First-principles data

| Formula | System | Theory | Remark | Result |
|---|---|---|---|---|
| SiF2 on a Si(100)-(2×1) slab whose dimer atoms each carry one Cl | adsorbed as the whole molecule, 0.85 per square nanometre | r²SCAN+rVV10 | not checked against measurements; at best metastable, as a reacted form is lower in r2SCAN+rVV10 | E_slab+ads − E_slab − E_ads,free -0.21 eV |
| an isolated pair of neutral V and Ni atoms | lowest electronic state found, positive if the Ni end is positive | scalar-relativistic r²SCAN | - | net electric dipole at a pair distance of 0.5 Å -2.48 D; net electric dipole at a pair distance of 0.6 Å -2.49 D; net electric dipole at a pair distance of 0.7 Å -3.22 D; net electric dipole at a pair distance of 0.8 Å -3.61 D; net electric dipole at a pair distance of 0.9 Å -3.18 D; net electric dipole at a pair distance of 1 Å -3.35 D |
| glassy AlOF | reaction Al* + 3 F* + 2 HBr(g) → Al vacancy + AlFBr2(g) + 2 HF(g) at a top Al atom (originally bonded to 4 F and 2 O), reconstructed surface, 1.39 nm² cell | r²SCAN+rVV10 | this method missed its lab check on which materials etch; one site of one small amorphous model | net reaction energy per atom removed 6.03 eV |
| β-Si3N4(0001) slab terminated by 6.0 NH2 and 6.0 NH per square nanometer of surface | N atom (in C2H11AlHfN3; bonded to 2 H and Hf; accepting an H bond from N) of the adsorbed product of the step Hf-N-H* + AlMe3 → Hf-N-AlMe2* + CH4 (earlier: HfCl4 binds at N-H and loses Cl as HCl, then NH3 replaces the grafted group's Cl with NH2, releasing HCl (three times)), adsorbed at an areal density of 0.67/nm² | r²SCAN+rVV10 | the product may have lower forms | shortest N–H bond length 1.01 angstrom; d_max(N–H) 1.02 angstrom; r(N-Hf) 2.16 angstrom; length of the hydrogen bond accepted from nitrogen, measured between H and the acceptor 2.03 angstrom; height above the topmost non-hydrogen atom of the adsorbate-free surface 2.0 angstrom |
| InGaZnO4 in the amorphous phase | O atom (bonded to 2 In and 1 Ga; 3.22 Å from the defect) at an O vacancy (charge +2; the missing O was bonded to 2 In and 1 Ga; nearest metals In at 2.3 Å, Ga at 2.9 Å, In at 3.0 Å, Ga at 3.7 Å and Ga at 3.8 Å) | DFT (r2SCAN) | not checked against measurements; a learned potential made the glass; without the cell's charged background, about 0.2 eV higher per unit of positive charge; with the core hole its sign may differ | O 1s BE shift (initial state only) vs. mean O BE of the defect-free film 0.09 eV; defect-induced initial-state shift in the O 1s binding energy of the same atom -0.02 eV |
| (0001) surface of ruthenium with all fcc hollow sites occupied by hydrogen atoms | (dimethylamino)trimethylsilane adsorbed, 1.01 nm² slab cell, gas phase at 10 Pa | transition-state theory on rev-vdW-DF2//r²SCAN+rVV10 | not checked against measurements; another reaction may be faster | base-10 logarithm of the equilibrium fractional coverage of the intact adsorbate at 250 °C, without reactions -7.6 |
| anatase TiO2 co-doped with 1 In substituting for Ti and 1 interstitial H per 8 formula units | lowest-energy ordering found, mechanically free, monoclinic Cm, ideal anatase axes chosen so that a ≤ b | DFT-PBEsol | the same calculation in PBEsol on the r2SCAN+rVV10 structure missed its lab check | high-frequency dielectric constant along a 6.54; bb component of the electronic dielectric tensor 5.89; electronic (ion-clamped) permittivity along c 5.81 |
| O-vacancy defect near the interface of an amorphous ZrO2 film on amorphous Al2O3 | with the Fermi level at the a-ZrO2 VBM and O2 molecules as reference state, 1.7 Å into a-ZrO2 from interface 2, bonds to 1 aluminum and 2 zirconium | HISS | one site in one model; a nearby site is lower; a lower state of another sort isn't counted; includes a wider rearrangement of the stack; not converged with the cell's size; a lower structure may be missing; not checked against measurements | defect formation energy E_f for q = +2 -3.14 eV |
| Ir(C2H4)2(acac) adsorbed on Ir(211) precovered with 4.4 Al per nm² | 1.82 nm² cell, acac: acetylacetonate | rev-vdW-DF2 | this method missed its lab check on clean surfaces; an adsorbed state may be short-lived; it may split as it lands | E_ads − E_ads(clean surface), positive if weaker 0.30 eV |
| Y-doped wurtzite Al0.75Sc0.25N with Y on 8.33% of cation sites | (0001) film, equibiaxial strain +3%, one SQS realization, cell contents Al32Sc12Y4N48 | r²SCAN+rVV10 | - | average Born effective charge of N perpendicular to the c axis -2.77 e; mean Born effective charge of nitrogen parallel to the c axis -3.02 e |
| SiO2 (amorphous, dried, strained and exposed Si, free OH: 1.4/nm²) | N atom (bonded to H and 2 C, and to Si of the surface) of intact adsorbed HNMe2, adsorbed at an areal density of 0.69/nm² | r²SCAN ΔSCF on r²SCAN+rVV10 geometries | not checked against measurements; one small patch, and a learned potential made the glass; the surface is metastable, as it has a lower form | core-level N 1s binding-energy shift (relative to N bonded to H and 2 C in gaseous HNMe2) 2.60 eV; initial-state part of the N 1s shift (relative to N bonded to H and 2 C in gaseous HNMe2) 3.74 eV; final-state (screening) part of the N 1s shift (relative to N bonded to H and 2 C in gaseous HNMe2) -1.14 eV |
| amorphous phase of In-Ga-Zn-O with 5:1:3 cation stoichiometry | O atom (bonded to 2 In and 2 Zn; 2.86 Å from the defect) at interstitial H (charge -1; as H on metal; nearest metals In at 2.0 Å, In at 2.0 Å, Zn at 2.4 Å, Zn at 2.8 Å and In at 3.6 Å) | DFT (r2SCAN) | not checked against measurements; a learned potential made the glass; usually not the lowest form at this charge; without the cell's charged background, about 0.2 eV higher per unit of positive charge; with the core hole its sign may differ | O 1s BE shift (initial state only) vs. mean O BE of the defect-free film 0.19 eV; defect-induced initial-state shift in the O 1s binding energy of the same atom -0.03 eV |
| Ni(dmap) adsorbed on Si-terminated NiSi2(111) | dmap: 1-dimethylamino-2-propoxide | rev-vdW-DF2 | this method missed its lab check | ΔE_form, energy zero set by solid Ni and CH4, H2O, NH3 and H2 gases 2.20 eV |
| polar orthorhombic (Pca2_1) HfO2, Si on 6.25% of cation sites, uncompensated O vacancies on 1.56% of O sites | σ = 0, Hf30Si2O63 SQS (one configuration), monodomain, direction 1 = longest axis, direction 3 = +P defined from the fluorite structure | DFT (r2SCAN) | not checked against measurements | elastic constant C11 306 GPa; elastic constant C22 390 GPa; elastic constant C33 380 GPa; elastic constant C23 135 GPa; elastic constant C13 84 GPa; elastic constant C12 125 GPa |
| Ni vacancy on Al-terminated D513 Ni2Al3(0001) | unreconstructed, termination with the lowest surface energy | RPBE | not checked against measurements; this ideal face wouldn't be stable in equilibrium | effective formation energy, measured from the perfectly stoichiometric bulk crystal at 300 °C 0.44 eV |
| a free-standing (001) film of 4 cation layers cut from tetragonal (P42/nmc) ZrO2 | indexed on a 3.6 × 3.6 × 5.2 Å cell, in-plane lattice relaxed, with areas as cut, bare | r²SCAN+rVV10 | not checked against measurements | relative energy of the parent bulk polymorph, referenced to bulk monoclinic P21/c 60.9 meV per cation |